DFT results

| formula | space group | case | theory | remark | result |
|---|---|---|---|---|---|
| ordered Hf$_{0.5}$Zr$_{0.5}$O$_2$ | Pc | gallium–scandium defect pair (GaHf–ScHf), an ordered alloy | HSE06 | the host may rearrange around Ga_Hf–Sc_Hf(+1); a lower state of Ga_Hf–Sc_Hf(+1) may be missing; the host may rearrange around Ga_Hf(+1) | binding energy of the complex (energy cost of separating the pair) for Ga$_{\mathrm{Hf}}^{+}$ + Sc$_{\mathrm{Hf}}^{0}$ ⇌ (Ga$_{\mathrm{Hf}}$-Sc$_{\mathrm{Hf}}$)$^{+}$ 1.06 eV |
| InP | - | Mn migration by the interstitial mechanism, zinc-blende, charge +2, unpaired electrons: 5 | RPA+ on HSE06's orbitals | - | E$_m$ (3D) 0.86 eV |
| Fe$_2$BaP$_2$ | I4/mmm | (1 0 3) surface plane, top layer Fe, then P | r²SCAN | - | surface energy γ 0.85 J/m² |
| BiI3 | P-31m | Cr on Bi's site | r2SCAN+rVV10 with HSE06 band edges | - | zero-phonon transition energy for hole capture by the q = -1 defect 1.95 eV; reorganisation energy λ for hole capture by a centre of charge -1 0.62 eV; average vibrational quantum for hole capture by a center of charge -1 10 meV; lower limit of the Huang-Rhys parameter for hole capture at q = -1 61.8; classical barrier height E$_b$ for nonradiative h⁺ capture at q = -1 0.70 eV; E$_{em}$ (radiative h⁺ capture, initial charge -1) 1.32 eV |
| BeMgSi$_2$P$_4$ | I$\bar{4}$ | (1 0 1) surface plane, top layer Mg, then P and Si, from the bulk band edges | HSE06 | - | VBM depth below vacuum 5.15 eV |
| TlCs$_4$SbCl$_{12}$ | I4$_1$/amd | (1 1 2) surface plane, top layer Cs$_2$Cl$_6$, then TlSb, from the bulk band edges | HSE06 | - | VBM depth below vacuum 6.99 eV |
| AISe | R$\bar{3}$m | (10$\bar{1}$1) surface plane, top layer a half layer of Ag, then Se | r²SCAN | - | direction-averaged surface stress (tensile positive) -0.3 N/m |
| CuSr$_2$O$_2$Br | R$\bar{3}$m | - | r2SCAN with HSE06 band edges | only lower bounds | p-type limit of E$_F$ − E$_V$ 0.46 eV; n-type doping limit (E$_{CBM}$ − E$_F$) 1.20 eV |
| SnZn$_2$GeP$_4$ | I$\bar{4}$ | (0 0 1) surface plane, top layer a half layer of P, then ZnGe, from the bulk band edges | r²SCAN | - | VBM depth below vacuum 5.60 eV |
| In2Te5 | C2/c | - | r2SCAN+rVV10 | - | E$_{exfol}$ 18.7 meV/Å^2; exfoliation energy per atom 96 meV/atom; monolayer E$_{vac}$ − E$_{VBM}$ 5.22 eV |
| AgSCN | C2/c | (10-1) surface, ending in half a plane of Ag2N2 over C, from the bulk band edges | HSE06 | - | VBM depth below vacuum 6.17 eV |
| ordered In$_{0.875}$Al$_{0.125}$As | F$\bar{4}$3m | arsenic self-interstitial (As$_{\mathrm{i}}$) | r2SCAN+rVV10 with HSE06 band edges | - | transition level ε(3+/2+) measured from the VBM 0.02 eV; transition level ε(3+/2+) measured down from the CBM 0.67 eV; transition level ε(2+/+) measured from the VBM 0.07 eV; transition level ε(2+/+) measured down from the CBM 0.62 eV; transition level ε(+/0) measured from the VBM 0.24 eV; transition level ε(+/0) measured down from the CBM 0.46 eV |
| Ba2MgO3 | C2/c | (001) surface, ending in O over Ba, from the bulk band edges | HSE06 | - | E$_{vac}$ − E$_{CBM}$ 0.25 eV |
| Sr$_6$YFeB$_6$O$_{18}$ | R$\bar{3}$ | - | r2SCAN+U | - | ΔE$_f$ -3.10 eV per atom |
| Pt$_3$Ni | P6$_3$/mmc | (10$\bar{1}$0) surface plane, top layer 2 Pt, then NiPt | r²SCAN | - | outward relaxation of surface Pt atoms relative to the slab center -0.25 Å |
| RuBa$_2$H$_6$ | Fm$\bar{3}$m | (1 1 0) surface plane, top layer 2 H, then Ba$_2$RuH$_2$ | r²SCAN | - | surface energy γ 0.65 J/m² |
| columbium | - | dilute limit of In doping | r²SCAN | it replaces Nb | heat of solution with respect to the pure elemental solute -0.36 eV; solution energy at the solubility limit -0.02 eV; ΔV on adding the solute 2.9 Å³ per solute atom; maximum binding energy between the solute and a neighbouring vacancy 0.39 eV |
| calcium hydroxide chloride | P6$_3$mc | chlorine vacancy (VCl), in the growth that favours it most | r2SCAN with HSE06 band edges | further charges may be stable | formation energy (charge +1, Fermi level at VBM) -2.49 eV; formation energy (charge 0, Fermi level at VBM) 2.67 eV; formation energy (charge -1, Fermi level at VBM) 8.84 eV |
| Ca$_2$SrO$_3$ | P$\bar{3}$m1 | (21$\bar{3}$2) surface plane, top layer Ca2SrO3, then Ca2SrO3, from the bulk band edges | HSE06 | - | VBM depth below vacuum 4.81 eV |
| InTe | R-3m | F on Te's site | r2SCAN+rVV10 with HSE06 band edges | - | transition level ε(+/-) measured from the VBM 0.28 eV; transition level ε(+/-) measured down from the CBM 0.68 eV |
| NbGd$_3$O$_7$ | P$\bar{1}$ | (0 1 0) surface plane, top layer a half layer of O, then 2 O, O, Gd$_2$Nb$_2$, O, 2 O, 2 O and 2 O, from the bulk band edges | r²SCAN | - | VBM depth below vacuum 6.51 eV |
| Al$_2$Ag$_2$SeS$_3$ | C2 | silver vacancy (VAg) | r2SCAN with HSE06 band edges | further charges may be stable | number of unpaired electrons per defect of charge 0 1; number of unpaired electrons per defect of charge -1 0.00 |
| ordered InAs$_{0.5}$P$_{0.5}$ | I$\bar{4}$2d | arsenic self-interstitial (As$_{\mathrm{i}}$), in the growth that favours it most | r2SCAN+rVV10 with HSE06 band edges | - | formation energy (charge +1, Fermi level at VBM) 2.16 eV; formation energy (charge 0, Fermi level at VBM) 3.01 eV; formation energy (charge -1, Fermi level at VBM) 4.05 eV |
| hexagonal La2O3 | P-3m1 | N on O's site next to a vacancy of O | HSE06 | N_O–v_O(+7) has rearranged away from the named sites; N_O–v_O(+7) may not be converged; a level of N_O–v_O may be missing | net magnetic moment of the defect with charge +7 0 μ_B |
| polar orthorhombic hafnium(IV) oxide | - | migration of the tin interstitial, q=0 | RPA+ on r2SCAN's orbitals | this method missed its lab check | migration energy barrier in the [1 0 0] direction 1.46 eV |
| rubidium calcium tribromide | Pnma | (0 0 1) surface plane, top layer 2 Br, then Br, from the bulk band edges | HSE06 | - | VBM depth below vacuum 7.88 eV |
| Ta$_5$Si | Cmmm | (0 1 0) surface plane, top layer TaSi, then 2 Ta | r²SCAN | - | work function Φ 4.07 eV |
| In$_8$Ba$_8$O$_{19}$ | Cm | carbon substituting for oxygen (CO), site 4b at 0.28 0.39 0.22, in the growth that favours it most | r2SCAN with HSE06 band edges | - | defect formation energy at mid-gap 3.83 eV |
| PNF$_2$ | Cmc2$_1$ | fluorine self-interstitial (F$_{\mathrm{i}}$) | r2SCAN+rVV10 with HSE06 band edges | - | spectral width of the emission at T = 300 K (e⁻ capture, initial q = 0) 0.90 eV |
| K$_3$Ge(OH)S$_3$·H$_2$O | P$\bar{1}$ | sulfur antisite on the germanium site (SGe), in equilibrium with the phases into which the crystal would decompose | r2SCAN with HSE06 band edges | further charges may be stable | formation energy (charge +2, Fermi level at VBM) 0.43 eV; formation energy (charge +1, Fermi level at VBM) 2.23 eV; formation energy (charge 0, Fermi level at VBM) 3.51 eV; formation energy (charge -1, Fermi level at VBM) 6.42 eV; formation energy (charge -2, Fermi level at VBM) 9.18 eV |
| AgAs$_3$O$_8$ | C2/m | (0 0 1) surface plane, top layer a half layer of Ag, then O, from the bulk band edges | HSE06 | - | VBM depth below vacuum 6.85 eV |
| rocksalt yttrium(III) nitride | - | nitrogen self-interstitial (N$_{\mathrm{i}}$), in the growth that favours it most | r2SCAN with HSE06 band edges | - | formation energy (charge +1, Fermi level at VBM) 2.89 eV; formation energy (charge 0, Fermi level at VBM) 3.54 eV; formation energy (charge -1, Fermi level at VBM) 4.40 eV |